Calculated properties

Compound	Space group	Case	Theory	Remark	Result
TiNiSi-type ScRuSi	-	averaged over orientations, single crystal with fully diffuse surfaces	PBEsol + a Boltzmann size-effect model	not checked against measurements; its bulk resistivity comes from a calculation that missed its lab check	295 K resistivity of a square nanowire, 5 nm × 5 nm cross-section 106 micro-ohm cm; 295 K resistivity of a square nanowire, 10 nm × 10 nm cross-section 89.7 micro-ohm cm; 295 K resistivity of a square nanowire, 20 nm × 20 nm cross-section 82.3 micro-ohm cm; 295 K resistivity of a square nanowire, 50 nm × 50 nm cross-section 78.0 micro-ohm cm
Li2AgAl	F-43m	(111) top surface, current in that plane and perpendicular to [10-1], single crystal with fully diffuse surfaces	r²SCAN + a Boltzmann size-effect model	not checked against measurements; its bulk resistivity comes from a calculation that missed its lab check	295 K resistivity of a square nanowire, 5 nm × 5 nm cross-section 23.4 micro-ohm cm; 295 K resistivity of a square nanowire, 10 nm × 10 nm cross-section 14.9 micro-ohm cm; 295 K resistivity of a square nanowire, 20 nm × 20 nm cross-section 10.6 micro-ohm cm
eta2-CuAl	C2/m	(010) top surface, current along [001], single crystal with fully diffuse surfaces	r²SCAN + a Boltzmann size-effect model	not checked against measurements; its bulk resistivity comes from a calculation that missed its lab check	295 K resistivity of a square nanowire, 5 nm × 5 nm cross-section 24.2 micro-ohm cm; 295 K resistivity of a square nanowire, 10 nm × 10 nm cross-section 14.4 micro-ohm cm; 295 K resistivity of a square nanowire, 20 nm × 20 nm cross-section 9.39 micro-ohm cm
θ-CuGa2	-	(001) top surface, current in that plane and perpendicular to [100], single crystal with fully diffuse surfaces	r²SCAN + a Boltzmann size-effect model	not checked against measurements; its bulk resistivity comes from a calculation that missed its lab check	295 K resistivity of a square nanowire, 5 nm × 5 nm cross-section 18.1 micro-ohm cm; 295 K resistivity of a square nanowire, 10 nm × 10 nm cross-section 12.3 micro-ohm cm; 295 K resistivity of a square nanowire, 20 nm × 20 nm cross-section 9.35 micro-ohm cm
CrB-type NbB	Cmcm	(100) top surface, current in that plane and perpendicular to [001], single crystal with fully diffuse surfaces	r²SCAN + a Boltzmann size-effect model	not checked against measurements; its bulk resistivity comes from a calculation that missed its lab check	295 K resistivity of a square nanowire, 5 nm × 5 nm cross-section 32.0 micro-ohm cm; 295 K resistivity of a square nanowire, 10 nm × 10 nm cross-section 20.5 micro-ohm cm; 295 K resistivity of a square nanowire, 20 nm × 20 nm cross-section 14.6 micro-ohm cm
β′-AgZn	Pm-3m	averaged over orientations, single crystal with fully diffuse surfaces	r²SCAN+SOC + a Boltzmann size-effect model	not checked against measurements; its bulk resistivity comes from a calculation that missed its lab check	295 K resistivity of a square nanowire, 5 nm × 5 nm cross-section 21.4 micro-ohm cm; 295 K resistivity of a square nanowire, 10 nm × 10 nm cross-section 13.4 micro-ohm cm; 295 K resistivity of a square nanowire, 20 nm × 20 nm cross-section 9.29 micro-ohm cm; 295 K resistivity of a square nanowire, 50 nm × 50 nm cross-section 6.87 micro-ohm cm
tetragonal molybdenum disilicide	-	(100) top surface, current along [010], single crystal with fully diffuse surfaces	r²SCAN + a Boltzmann size-effect model	not checked against measurements; its bulk resistivity comes from a calculation that missed its lab check	295 K resistivity of a square nanowire, 5 nm × 5 nm cross-section 105 micro-ohm cm; 295 K resistivity of a square nanowire, 10 nm × 10 nm cross-section 64.3 micro-ohm cm; 295 K resistivity of a square nanowire, 20 nm × 20 nm cross-section 42.1 micro-ohm cm
CaCu4In	F-43m	averaged over orientations, single crystal with fully diffuse surfaces	PBEsol + a Boltzmann size-effect model	not checked against measurements; its bulk resistivity comes from a calculation that missed its lab check	295 K resistivity of a square nanowire, 5 nm × 5 nm cross-section 37.4 micro-ohm cm; 295 K resistivity of a square nanowire, 10 nm × 10 nm cross-section 25.2 micro-ohm cm; 295 K resistivity of a square nanowire, 20 nm × 20 nm cross-section 19.0 micro-ohm cm; 295 K resistivity of a square nanowire, 50 nm × 50 nm cross-section 15.4 micro-ohm cm
LuNi2Ge2	I4/mmm	(110) top surface, current along [1-11], single crystal with fully diffuse surfaces	r²SCAN + a Boltzmann size-effect model	not checked against measurements; its bulk resistivity comes from a calculation that missed its lab check	295 K resistivity of a square nanowire, 5 nm × 5 nm cross-section 37.3 micro-ohm cm; 295 K resistivity of a square nanowire, 10 nm × 10 nm cross-section 28.0 micro-ohm cm; 295 K resistivity of a square nanowire, 20 nm × 20 nm cross-section 23.5 micro-ohm cm
δ-Ni2Al3	-	(11-20) top surface, current in that plane and perpendicular to [0001], single crystal with fully diffuse surfaces	r²SCAN + a Boltzmann size-effect model	not checked against measurements; its bulk resistivity comes from a calculation that missed its lab check	295 K resistivity of a square nanowire, 5 nm × 5 nm cross-section 25.3 micro-ohm cm; 295 K resistivity of a square nanowire, 10 nm × 10 nm cross-section 15.0 micro-ohm cm; 295 K resistivity of a square nanowire, 20 nm × 20 nm cross-section 9.65 micro-ohm cm
MoPt2-type VNi2	-	averaged over orientations, single crystal with fully diffuse surfaces	PBEsol + a Boltzmann size-effect model	not checked against measurements; its bulk resistivity comes from a calculation that missed its lab check	295 K resistivity of a square nanowire, 5 nm × 5 nm cross-section 42.4 micro-ohm cm; 295 K resistivity of a square nanowire, 10 nm × 10 nm cross-section 31.0 micro-ohm cm; 295 K resistivity of a square nanowire, 20 nm × 20 nm cross-section 25.3 micro-ohm cm; 295 K resistivity of a square nanowire, 50 nm × 50 nm cross-section 22.1 micro-ohm cm
211 MAX phase vanadium aluminum carbide	-	averaged over orientations, single crystal with fully diffuse surfaces	PBEsol + a Boltzmann size-effect model	not checked against measurements; its bulk resistivity comes from a calculation that missed its lab check	295 K resistivity of a square nanowire, 5 nm × 5 nm cross-section 59.4 micro-ohm cm; 295 K resistivity of a square nanowire, 10 nm × 10 nm cross-section 41.2 micro-ohm cm; 295 K resistivity of a square nanowire, 20 nm × 20 nm cross-section 32.1 micro-ohm cm; 295 K resistivity of a square nanowire, 50 nm × 50 nm cross-section 26.8 micro-ohm cm
Mo3B2	P4/mbm	averaged over orientations, single crystal with fully diffuse surfaces	r²SCAN+SOC + a Boltzmann size-effect model	not checked against measurements; its bulk resistivity comes from a calculation that missed its lab check	295 K resistivity of a square nanowire, 5 nm × 5 nm cross-section 40.3 micro-ohm cm; 295 K resistivity of a square nanowire, 10 nm × 10 nm cross-section 30.9 micro-ohm cm; 295 K resistivity of a square nanowire, 20 nm × 20 nm cross-section 26.3 micro-ohm cm; 295 K resistivity of a square nanowire, 50 nm × 50 nm cross-section 23.7 micro-ohm cm
Ca2MgPd2	Immm	averaged over orientations, single crystal with fully diffuse surfaces	r²SCAN + a Boltzmann size-effect model	not checked against measurements; its bulk resistivity comes from a calculation that missed its lab check	295 K resistivity of a square nanowire, 5 nm × 5 nm cross-section 36.9 micro-ohm cm; 295 K resistivity of a square nanowire, 10 nm × 10 nm cross-section 22.1 micro-ohm cm; 295 K resistivity of a square nanowire, 20 nm × 20 nm cross-section 14.6 micro-ohm cm; 295 K resistivity of a square nanowire, 50 nm × 50 nm cross-section 10.0 micro-ohm cm
Ca2Pd3Ge	R-3m	averaged over orientations, single crystal with fully diffuse surfaces	r²SCAN+SOC + a Boltzmann size-effect model	not checked against measurements; its bulk resistivity comes from a calculation that missed its lab check	295 K resistivity of a square nanowire, 5 nm × 5 nm cross-section 61.7 micro-ohm cm; 295 K resistivity of a square nanowire, 10 nm × 10 nm cross-section 38.3 micro-ohm cm; 295 K resistivity of a square nanowire, 20 nm × 20 nm cross-section 26.4 micro-ohm cm; 295 K resistivity of a square nanowire, 50 nm × 50 nm cross-section 19.2 micro-ohm cm
Au2Be	I4/mmm	averaged over orientations, single crystal with fully diffuse surfaces	RPBE + a Boltzmann size-effect model	not checked against measurements; its bulk resistivity comes from a calculation that missed its lab check	295 K resistivity of a square nanowire, 5 nm × 5 nm cross-section 26.7 micro-ohm cm; 295 K resistivity of a square nanowire, 10 nm × 10 nm cross-section 17.8 micro-ohm cm; 295 K resistivity of a square nanowire, 20 nm × 20 nm cross-section 13.3 micro-ohm cm; 295 K resistivity of a square nanowire, 50 nm × 50 nm cross-section 10.7 micro-ohm cm
L10 TiGa	-	averaged over orientations, single crystal with fully diffuse surfaces	r²SCAN + a Boltzmann size-effect model	not checked against measurements; its bulk resistivity comes from a calculation that missed its lab check	295 K resistivity of a square nanowire, 5 nm × 5 nm cross-section 37.8 micro-ohm cm; 295 K resistivity of a square nanowire, 10 nm × 10 nm cross-section 26.8 micro-ohm cm; 295 K resistivity of a square nanowire, 20 nm × 20 nm cross-section 21.3 micro-ohm cm; 295 K resistivity of a square nanowire, 50 nm × 50 nm cross-section 18.1 micro-ohm cm
fcc metallic lead	-	averaged over orientations, single crystal with fully diffuse surfaces	RPBE + a Boltzmann size-effect model	not checked against measurements; the lattice has imaginary phonons at 295 K in one or more functionals	295 K resistivity of a square nanowire, 5 nm × 5 nm cross-section 33.0 micro-ohm cm; 295 K resistivity of a square nanowire, 10 nm × 10 nm cross-section 24.2 micro-ohm cm; 295 K resistivity of a square nanowire, 20 nm × 20 nm cross-section 19.8 micro-ohm cm; 295 K resistivity of a square nanowire, 50 nm × 50 nm cross-section 17.3 micro-ohm cm
hcp osmium	-	(10-10) top surface, current in that plane and perpendicular to [-12-10], single crystal with fully diffuse surfaces	r²SCAN + a Boltzmann size-effect model	not checked against measurements	295 K resistivity of a square nanowire, 5 nm × 5 nm cross-section 10.2 micro-ohm cm; 295 K resistivity of a square nanowire, 10 nm × 10 nm cross-section 8.07 micro-ohm cm; 295 K resistivity of a square nanowire, 20 nm × 20 nm cross-section 6.91 micro-ohm cm
CsCl-type RhZn	-	averaged over orientations, single crystal with fully diffuse surfaces	r²SCAN + a Boltzmann size-effect model	not checked against measurements; its bulk resistivity comes from a calculation that missed its lab check	295 K resistivity of a square nanowire, 5 nm × 5 nm cross-section 18.7 micro-ohm cm; 295 K resistivity of a square nanowire, 10 nm × 10 nm cross-section 11.6 micro-ohm cm; 295 K resistivity of a square nanowire, 20 nm × 20 nm cross-section 7.97 micro-ohm cm; 295 K resistivity of a square nanowire, 50 nm × 50 nm cross-section 5.78 micro-ohm cm
HfCo2Si2	I4/mmm	(100) top surface, current in that plane and perpendicular to [010], single crystal with fully diffuse surfaces	r²SCAN + a Boltzmann size-effect model	not checked against measurements; its bulk resistivity comes from a calculation that missed its lab check	295 K resistivity of a square nanowire, 5 nm × 5 nm cross-section 21.1 micro-ohm cm; 295 K resistivity of a square nanowire, 10 nm × 10 nm cross-section 14.2 micro-ohm cm; 295 K resistivity of a square nanowire, 20 nm × 20 nm cross-section 10.7 micro-ohm cm
TiNi2Cu	Pmmn	(011) top surface, current along [100], single crystal with fully diffuse surfaces, with the a axis shorter than b	r²SCAN + a Boltzmann size-effect model	not checked against measurements; its bulk resistivity comes from a calculation that missed its lab check	295 K resistivity of a square nanowire, 5 nm × 5 nm cross-section 29.2 micro-ohm cm; 295 K resistivity of a square nanowire, 10 nm × 10 nm cross-section 19.3 micro-ohm cm; 295 K resistivity of a square nanowire, 20 nm × 20 nm cross-section 14.4 micro-ohm cm
C49 TiSi2	Cmcm	averaged over orientations, single crystal with fully diffuse surfaces	PBEsol + a Boltzmann size-effect model	not checked against measurements; its bulk resistivity comes from a calculation that missed its lab check	295 K resistivity of a square nanowire, 5 nm × 5 nm cross-section 71.3 micro-ohm cm; 295 K resistivity of a square nanowire, 10 nm × 10 nm cross-section 45.2 micro-ohm cm; 295 K resistivity of a square nanowire, 20 nm × 20 nm cross-section 31.9 micro-ohm cm; 295 K resistivity of a square nanowire, 50 nm × 50 nm cross-section 23.9 micro-ohm cm
CaZn5	P6/mmm	averaged over orientations, single crystal with fully diffuse surfaces	RPBE + a Boltzmann size-effect model	not checked against measurements; its bulk resistivity comes from a calculation that missed its lab check	295 K resistivity of a square nanowire, 5 nm × 5 nm cross-section 41.2 micro-ohm cm; 295 K resistivity of a square nanowire, 10 nm × 10 nm cross-section 28.3 micro-ohm cm; 295 K resistivity of a square nanowire, 20 nm × 20 nm cross-section 21.8 micro-ohm cm; 295 K resistivity of a square nanowire, 50 nm × 50 nm cross-section 18.2 micro-ohm cm
LiPd2Sn	Fm-3m	(110) top surface, current in that plane and perpendicular to [1-10], single crystal with fully diffuse surfaces	r²SCAN + a Boltzmann size-effect model	not checked against measurements; its bulk resistivity comes from a calculation that missed its lab check; the phonons aren't converged; the lattice has imaginary phonons at 295 K in one or more functionals	295 K resistivity of a square nanowire, 5 nm × 5 nm cross-section 28.1 micro-ohm cm; 295 K resistivity of a square nanowire, 10 nm × 10 nm cross-section 19.0 micro-ohm cm; 295 K resistivity of a square nanowire, 20 nm × 20 nm cross-section 14.1 micro-ohm cm
L12 Zr3Al	-	(001) top surface, current in that plane and perpendicular to [100], single crystal with fully diffuse surfaces	r²SCAN + a Boltzmann size-effect model	not checked against measurements; its bulk resistivity comes from a calculation that missed its lab check	295 K resistivity of a square nanowire, 5 nm × 5 nm cross-section 66.3 micro-ohm cm; 295 K resistivity of a square nanowire, 10 nm × 10 nm cross-section 50.0 micro-ohm cm; 295 K resistivity of a square nanowire, 20 nm × 20 nm cross-section 42.4 micro-ohm cm
CaPd2P2	I4/mmm	(110) top surface, current in that plane and perpendicular to [1-11], single crystal with fully diffuse surfaces	r²SCAN + a Boltzmann size-effect model	not checked against measurements; its bulk resistivity comes from a calculation that missed its lab check	295 K resistivity of a square nanowire, 5 nm × 5 nm cross-section 59.2 micro-ohm cm; 295 K resistivity of a square nanowire, 10 nm × 10 nm cross-section 42.3 micro-ohm cm; 295 K resistivity of a square nanowire, 20 nm × 20 nm cross-section 33.8 micro-ohm cm
Mg2Cu3Si	P63/mmc	averaged over orientations, single crystal with fully diffuse surfaces	PBEsol + a Boltzmann size-effect model	not checked against measurements; its bulk resistivity comes from a calculation that missed its lab check	295 K resistivity of a square nanowire, 5 nm × 5 nm cross-section 41.8 micro-ohm cm; 295 K resistivity of a square nanowire, 10 nm × 10 nm cross-section 24.8 micro-ohm cm; 295 K resistivity of a square nanowire, 20 nm × 20 nm cross-section 16.2 micro-ohm cm; 295 K resistivity of a square nanowire, 50 nm × 50 nm cross-section 11.0 micro-ohm cm
Ru2Si	Pnma	averaged over orientations, single crystal with fully diffuse surfaces	r²SCAN+SOC + a Boltzmann size-effect model	not checked against measurements; its bulk resistivity comes from a calculation that missed its lab check	295 K resistivity of a square nanowire, 5 nm × 5 nm cross-section 77.7 micro-ohm cm; 295 K resistivity of a square nanowire, 10 nm × 10 nm cross-section 62.4 micro-ohm cm; 295 K resistivity of a square nanowire, 20 nm × 20 nm cross-section 55.0 micro-ohm cm; 295 K resistivity of a square nanowire, 50 nm × 50 nm cross-section 50.8 micro-ohm cm
Mo2CoB2	Immm	(110) top surface, current in that plane and perpendicular to [1-11], single crystal with fully diffuse surfaces	r²SCAN + a Boltzmann size-effect model	not checked against measurements; its bulk resistivity comes from a calculation that missed its lab check	295 K resistivity of a square nanowire, 5 nm × 5 nm cross-section 42.4 micro-ohm cm; 295 K resistivity of a square nanowire, 10 nm × 10 nm cross-section 31.3 micro-ohm cm; 295 K resistivity of a square nanowire, 20 nm × 20 nm cross-section 25.9 micro-ohm cm
Pt2Si	I4/mmm	(110) top surface, current in that plane and perpendicular to [1-11], single crystal with fully diffuse surfaces	r²SCAN + a Boltzmann size-effect model	not checked against measurements; its bulk resistivity comes from a calculation that missed its lab check	295 K resistivity of a square nanowire, 5 nm × 5 nm cross-section 33.4 micro-ohm cm; 295 K resistivity of a square nanowire, 10 nm × 10 nm cross-section 18.8 micro-ohm cm; 295 K resistivity of a square nanowire, 20 nm × 20 nm cross-section 11.4 micro-ohm cm
Zr2Al	I4/mcm	averaged over orientations, single crystal with fully diffuse surfaces	r²SCAN + a Boltzmann size-effect model	not checked against measurements; its bulk resistivity comes from a calculation that missed its lab check	295 K resistivity of a square nanowire, 5 nm × 5 nm cross-section 71.8 micro-ohm cm; 295 K resistivity of a square nanowire, 10 nm × 10 nm cross-section 58.0 micro-ohm cm; 295 K resistivity of a square nanowire, 20 nm × 20 nm cross-section 51.4 micro-ohm cm; 295 K resistivity of a square nanowire, 50 nm × 50 nm cross-section 47.7 micro-ohm cm